Computed values

Within r²SCAN+U, Fr2V3O8 (P4bm, #100) is found to have a Fr-site V_zz of 11.5 ×10²¹ V/m² and an electric field gradient asymmetry η at the francium nucleus of 0.53.